Simulation summary

At the DFT-PBEsol level, neutral V_In in AlIn4CuO8 (F-43m, no. 216) (28-atom cell, μi = μi(pure element)) shows a formation energy of 3.34 eV. According to EV93, Pd substituting for Ag in La4AgZn3 (P4/mmm) (1 in 4) has a density of states within about 0.4 eV of the Fermi level of 0.975 states/eV per atom. At the hybrid DFT (HSE06) level, the (11-20) surface of Zr2InN (R-3m) (4.9 Å film) shows a density of states within about 0.2 eV of the Fermi level of 0.380 states/eV per atom. At the optB88-vdW level, Ir5W4Ta(110) (P4/mmm, no. 123) (slab thickness = 5.9 Å) shows a work function of 4.63 eV. According to DFT (r2SCAN), the (001) surface of IrN2 (P21/c) (9.3 Å film) has a calculated band gap of 0.00 eV. At the MACE-MPA-0 (machine-learned potential) level, cubic ZnO2 shows a formation energy of -0.89 eV/atom. In experiments on it, the formation enthalpy is -300 kJ/mol, or -1.04 eV/atom. At the r2SCAN+rVV10 level, rock-salt SnAs(110) (slab thickness = 12.1 Å) (remark: doubtful) shows a density of states within about 0.2 eV of the Fermi level of 0.387 states/eV per atom. According to AM05, a neutral O vacancy (3-fold site) in RbKI2O6 (Pm) (30-atom cell, from the pure elements) (remark: doubtful: it includes the strain energy of another functional's geometry) has a formation energy of 0.78 eV. At the DFT (r2SCAN) level, the (11-20) surface of RbCrVCl6 (P312) (6.2 Å film) shows a magnetic moment of 0.67 μB/atom. At the DFT-PBEsol level, LaCmCl6 (P-6, no. 174) shows a hole mass (harmonic mean over directions) of 2.085 m_e, a shear modulus (Hill average) of 20.10 GPa, a Young's modulus (Hill average) of 51.45 GPa, a highest zone-centre vibration of the computed cell of 256.7 cm⁻¹, a largest spin moment on one atom of 6.727 μB and an energy of mixing from CmCl3 and LaCl3 in the P63/m structure of 4.147 meV/atom. According to hybrid DFT (HSE06), GaAuZr(11-20) (P-6m2, no. 187) (slab thickness = 8.7 Å) has a density of states within about 0.2 eV of the Fermi level of 0.414 states/eV per atom. At the MACE-MPA-0 (machine-learned potential) level, Al3CuRu2 (Cmmm, no. 65) shows a lowest optical phonon at the zone centre (negative if imaginary) of 122.2 cm⁻¹.